First-principles data

According to DFT (r2SCAN), a (103)-oriented surface of Ir4SnSb3 (space group No. 59) has a surface energy of 1.2 J/m².
At the hybrid DFT (HSE06) level, (NH4)3NaSn4F12 (space group No. 1) shows a calculated band gap of 4.8 eV.
At the r2SCAN+rVV10 level, Sc6CoTe2 (space group No. 189) shows a formation energy of -0.7 eV per atom.
At the DFT (PBEsol) level, CaLaRh2Al4 (space group P21/m) shows a shear modulus of 41 GPa and a Young's modulus of 104 GPa.
According to r2SCAN+rVV10, RbLaZn2Sb2O (space group No. 129) has a volume of 24 Å³ per atom.
According to DFT (r2SCAN), Mg2Cr3N5 (space group No. 194) has a bulk modulus of 224 GPa.
At the optB86b-vdW level, 2H-NbS2 (space group P63/mmc) shows a volume of 19 Å³ per atom.
According to DFT (r2SCAN), Ba2Sr4Al3Sb3O18 (space group P-3m1) has a density of 6.25 g/cm³, an energy above competing phases of 18 meV/atom and a cohesive energy of 5.45 eV/atom.
According to DFT (r2SCAN), Tm8Ru3Pt21 (space group No. 225) (remark: 4f moments left out; the magnetic order is undecided) has a magnetic moment of 0.0 μB per atom.
According to r2SCAN+rVV10, Nb5MoTe4 (space group No. 65) has a magnetic moment of 0.0 μB per atom.
At the DFT (PBEsol) level, HfGaGe (space group No. 63) shows a magnetic moment of 0.0 μB per atom.
At the hybrid DFT (HSE06) level, Mg2SbBr4 (space group No. 166) shows a calculated least direct gap of 1.66 eV and a calculated band gap with spin-orbit coupling of 0.63 eV.
According to DFT (r2SCAN), Be2SnSiAs4 (space group Pc) has a formation energy of -0.2 eV per atom.
At the r2SCANh level, K7LaIrTa7O24 (space group No. 160) shows a volume of 13 Å³ per atom.
According to DFT (r2SCAN), Na3Pd4Ge4 (space group No. 217) has a calculated band gap of 0.0 eV.
According to r2SCAN+U, melilite-type Sr2MnSi2O7 has a shear modulus of 39 GPa and a Young's modulus of 101 GPa.
At the PBEsol, for its lowest face level, Hf5Ge2B8 (space group No. 187) shows a surface energy of 1.37 J/m² and a work function of 5.26 eV.
At the DFT (r2SCAN) level, the (001) surface of MgNiPt4Zn4 (space group Pm) (slab: large) shows an adsorption energy of H by r2SCAN of -0.67 eV, an adsorption energy of S by r2SCAN of -1.30 eV and an adsorption energy of H less that of S by r2SCAN of 0.64 eV.
At the the study of doping limits (r2SCAN+rVV10, against HSE06's band edges) level, MgGa2Te4 (space group No. 82) shows a p-type doping limit above the valence-band top of 0.70 eV, a n-type doping limit below the conduction-band bottom of 0.67 eV and a lower doping limit of 0.67 eV.
According to hybrid DFT (HSE06), InSbO2F4 (space group P21/c) has a calculated least direct gap of 3.14 eV and a calculated band gap with spin-orbit coupling of 3.12 eV.
At the r2SCAN+rVV10 level, Lu2O2Se (space group P63/mmc) shows a volume of 16 Å³ per atom.
At the G0W0 with spin-orbit coupling level, AsON (space group No. 31) shows a calculated band gap of 2.1 eV.
According to HSE06, as a correction to r2SCAN+rVV10, the (010) surface of Cd7Zn2(OH)Se2S6Cl (space group Cmc21) has an ionisation energy by HSE06 at the most stable face of 7.26 eV and an electron affinity by HSE06 of 5.29 eV.
According to r2SCAN+rVV10, a neutral vacant Cd site (Va_Cd) in CdAl2SnAs4 (space group No. 82) has a change of the net moment by a vacancy of 0.00 μB.